Computed values

formula & symmetry & case & theory & remark & result \\
\hline
Ni2Pd2CuAg & No. 2 & - & EAM (force field) & - & E_mix (ref. Pd4CuAg and Ni4CuAg, both C2/m) 14.64 meV atom⁻¹ \\
ScRhCoIn & F-43m & (110) surface, 8.8 Å film & HSE06 & doubtful: it includes the strain energy of another functional's geometry & E_surf 1.81 J/m2 \\
SrCa4O5 & No. 12 & (010) facet, 5.1 Å thick layer & HISS & - & conduction band minimum below the vacuum level 1.31 eV \\
In5GaP4As2 & P-4m2 & S substituting for P (next to 4 In), 1 in 8 & LDA & - & substitution energy E_sub -0.13 eV \\
Pb3Sn2SeTe4 & No. 139 & - & HISS & - & computed band gap 0.42 eV \\
Ta2Mo2SSe7 & No. 6 & bismuth substituting for selenium (Bi_{Se}) (site 4 of 7), 1/14 substitution & r2SCAN+D3(BJ) & - & density of states within about 0.4 eV of the Fermi energy 0.474 states/eV per atom \\
Ta2Si (ditantalum silicide) & No. 140 & - & LDA & - & density of states within about 0.4 eV of the Fermi energy 0.604 states/eV per atom \\
VPd3 & Pm-3m & Ge substituting for Pd, 1 in 24 & r²SCAN & doubtful & density of states within about 0.4 eV of the Fermi energy 0.723 states/eV per atom; spin polarisation in the vicinity of the Fermi level 65.35 %; total magnetization of the cell 14.31 μ_B \\
Al6PAsSb4 & No. 1 & neutral interstitial phosphorus (P_{i}), relative to the pure elements, supercell of 48 atoms & N12 & - & formation enthalpy 1.78 eV \\
NpAsTe & No. 129 & (100) facet, 8.1 Å thick layer & PBEsol & - & density of states within about 0.2 eV of the Fermi energy 2.678 states/eV per atom; spin polarisation in the vicinity of the Fermi level 89.92 %; largest local spin magnetic moment μ_spin 3.617 μ_B \\
FeCoZn & I4mm & (100) surface, 11.4 Å film & r²SCAN & - & average nearest-neighbor distance ⟨d_NN⟩ 2.403 angstrom; slab thickness between the outermost nuclei 10.40 angstrom; minimum nearest-neighbour distance 2.297 angstrom \\
Fe3Co5 & No. 166 & gallium substituting for cobalt (Ga_{Co}) (next to 8 Co), 1/20 substitution & r²SCAN & - & substitution energy E_sub -0.70 eV \\